DFT results

Task: estimate the HSE result for Al4CO4 (space group Cmc21).
Answer: calculated band gap Eg 5.18 eV